DFT results

WSc₂C₂ (#15) | r²SCAN | enthalpy of formation: -0.6 eV/atom
AuB₄ (#166) | MACE-MPA-0 (machine-learned potential) (remark: doubtful: the cell is unstable against strain in DFT) | K0: 211 GPa
Na₃SeO₄H (#215) | r²SCAN+D4 (remark: doubtful) | hole effective mass mh* harmonically averaged over directions: 2.073 mₑ
BiAlZn₂O₆ (#146), ε_biax = -3% in the (112̄0) plane | GGA-PBEsol | V/N: 10 Å³/atom
Ag2Al3 (I4/mmm) | GGA-PBEsol | ρ × λ parallel to the c axis: 30.30 10⁻¹⁶ Ω m²
Mn₂Fr₂BrCl₅ (#38) | GGA-PBEsol (remark: not the ground state; doubtful) | hole effective mass mh* harmonically averaged over directions: 1.660 mₑ
TaAg₃SSe₃ (#160) | DD-RSH-CAM | theoretical min. direct gap: 3.732 eV
Ca₂Cs₂SbAs (#99) | AFQMC | cohesion energy: 2.781 eV/atom
SrThCl6 (R-3) | revTPSS (remark: doubtful: it includes the strain energy of another functional's geometry) | enthalpy of formation: -2.3 eV/atom
Ga₅CoLa (#123) | r²SCAN | frequency of the lowest Γ-point optical mode (negative values denote imaginary frequencies): 43.77 cm-1
SnGe₂S₆ (#15), same cell size and shape as SnGe₂Se₆ | GW (G0W0@r²SCAN) | theoretical Eg: 3.1 eV
Zn₂CuCd (#123), same cell size and shape as AgCuZn₂ | GGA-PBEsol | ρ × λ parallel to the c axis: 12.44 10⁻¹⁶ Ω m²
Ag4Au2TaNbS8 (P-4m2), -3% biaxial strain in the (001) plane | RS-DDH | theoretical min. direct gap: 2.953 eV
Pd₃TaSi₂ (#123) | LDA (VWN) | mean density of states in a window of roughly ±0.4 eV centred on EF: 0.630 states/eV per atom
GaV₃O₈ (#8) | GGA-PBEsol | frequency of the lowest Γ-point optical mode (negative values denote imaginary frequencies): 127.8 cm-1
InAgRb₂Cl₆ double perovskite (#225) | vdW-DF2 | V/N: 30 Å³/atom
VCoO₃ (#63) | PBEsol+DMFT | largest lasting magnetic moment of any d shell in the paramagnetic regime: 2.878 μ_B | largest instantaneous d-shell magnetic moment: 2.906 μ_B
PtPbBiO6 (P312) | r²SCAN+rVV10 | enthalpy of formation: -0.9 eV/atom
InLu₃C₆N₁₂ (#146) | HSE | enthalpy of formation: -0.6 eV/atom
Ti₆CN₅ (#164) | GGA-PBEsol | enthalpy of formation: -1.8 eV/atom
HfTaNi4Si4 (Cmmm) | HSE | V/N: 13 Å³/atom
Zn₃STe₂ (#156) | r²SCAN | lattice parameter a: 4.165 Å | unit-cell parameter c: 10.18 Å | theoretical density: 5.249 g/cm^3 | average distance from each atom to its closest neighbor: 2.488 Å
SnPb₂SrO (#123) | GGA-PBEsol | V/N: 25 Å³/atom
Ru₂ZrSi₂ (#139) | GGA-PBEsol | theoretical Eg: 0.0 eV